compound & space group & case & method & remark & result \\
\hline
amorphous InGaZnO4 generated with a cooling rate of 270 K/ps & - & Zn atom (bonded to 5 O; to 4 O without the defect; 2.97 Å from the defect) at interstitial H (charge -1; as H on metal; nearest metals Zn at 1.7 Å, Zn at 1.7 Å, Zn at 2.4 Å, Zn at 2.5 Å and Zn at 3.0 Å) & LAK on r2SCAN geometries & such values missed their lab check; a learned potential made the glass; usually not the lowest form at this charge; the sign means little, as η is near 1 & ⁶⁷Zn C_Q -25.2 MHz \\
monoclinic HfO2 & P21/c & F on O's site next to a vacancy of O, charge 0, spin 1/2, on the O site with 4 Hf at a mean 2.20 Å and the O site with 3 Hf at a mean 2.08 Å, about C1 symmetry, nucleus: Hf with 6 O at 2.08 to 2.23 Å, 3.28 Å from the atom with the most spin & r2SCAN on HSE06 geometries & - & spin-up minus spin-down electron count in the atom's Voronoi cell 0.142 electrons \\